Computed values

compound & symmetry & system & theory & result \\
\hline
TiMo2 (010) surface & Fmmm, No. 69 & 6.9 Å thick & DFT (PBE) & mean nearest-neighbor separation 2.687 Å; film thickness t from the outermost nuclear positions 4.588 Å; minimum nearest-neighbour distance 2.646 Å \\
Ni2Al5 (11-20) surface & R-3m, No. 166 & 7.1 Å thick & DFT (PBE) & mean nearest-neighbor separation 2.462 Å; film thickness t from the outermost nuclear positions 5.770 Å; minimum nearest-neighbour distance 2.341 Å \\
β-GaAlO3 (110) surface & - & 11.6 Å thick & DFT (PBEsol) & mean nearest-neighbor separation 1.779 Å; film thickness t from the outermost nuclear positions 10.92 Å; minimum nearest-neighbour distance 1.672 Å \\
Hf5C2N3 (100) surface & R-3m, No. 166 & 11.1 Å thick & DFT (PBE) & mean nearest-neighbor separation 2.179 Å; film thickness t from the outermost nuclear positions 10.17 Å; minimum nearest-neighbour distance 2.001 Å \\
TiSnSe4 & Pmn21 & sheet, 1 layer & rVV10 & mean nearest-neighbor separation 2.632 Å; thickness t measured between outermost atomic centres 3.196 Å; lattice constant a 3.676 Å; cell length b 6.687 Å \\
ZrMo2N3 (10-10) surface & P6322, No. 182 & 4.3 Å thick & DFT-LDA & mean nearest-neighbor separation 2.052 Å; film thickness t from the outermost nuclear positions 2.975 Å; minimum nearest-neighbour distance 2.020 Å \\
TiFeSb4 & I422 & (100) surface, 10.0 Å film & DFT (PBE) & mean nearest-neighbor separation 2.718 Å; film thickness t from the outermost nuclear positions 8.842 Å; minimum nearest-neighbour distance 2.634 Å \\
δ-Al3Ni2 (10-10) surface & - & 3.5 Å thick & DFT (PBE) & mean nearest-neighbor separation 2.398 Å; film thickness t from the outermost nuclear positions 2.264 Å; minimum nearest-neighbour distance 2.395 Å \\
Pt2Mo-type VNi2 (100) surface & - & 5.0 Å thick & DFT (PBEsol) & mean nearest-neighbor separation 2.396 Å; film thickness t from the outermost nuclear positions 3.557 Å; minimum nearest-neighbour distance 2.380 Å \\
B2NP (11-20) surface & R3m, No. 160 & 7.3 Å thick & DFT (PBE) & mean nearest-neighbor separation 1.636 Å; film thickness t from the outermost nuclear positions 6.631 Å; minimum nearest-neighbour distance 1.479 Å \\
TaNbN2 (100) surface & Imm2, No. 44 & 5.9 Å thick & DFT (PBEsol) & mean nearest-neighbor separation 2.099 Å; film thickness t from the outermost nuclear positions 4.223 Å; minimum nearest-neighbour distance 2.037 Å \\
TiIrSi2 (010) surface & Pmc21, No. 26 & 4.7 Å thick & DFT (PBE) & mean nearest-neighbor separation 2.444 Å; film thickness t from the outermost nuclear positions 3.928 Å; minimum nearest-neighbour distance 2.362 Å \\
NaCl-type NaI (110) surface & - & 11.3 Å thick & DFT (PBEsol) & mean nearest-neighbor separation 3.127 Å; film thickness t from the outermost nuclear positions 9.141 Å; minimum nearest-neighbour distance 3.067 Å \\
NiAsSe (001) surface & P213, No. 198 & 11.8 Å thick & DFT (PBE) & mean nearest-neighbor separation 2.394 Å; film thickness t from the outermost nuclear positions 10.31 Å; minimum nearest-neighbour distance 2.342 Å \\
body-centered tetragonal ZnO (100) surface & - & 11.1 Å thick & DFT (PBEsol) & mean nearest-neighbor separation 1.905 Å; film thickness t from the outermost nuclear positions 8.903 Å; minimum nearest-neighbour distance 1.849 Å \\
VNbC2 (10-10) surface & R-3m, No. 166 & 4.4 Å thick & DFT (PBE) & mean nearest-neighbor separation 2.008 Å; film thickness t from the outermost nuclear positions 3.863 Å; minimum nearest-neighbour distance 1.879 Å \\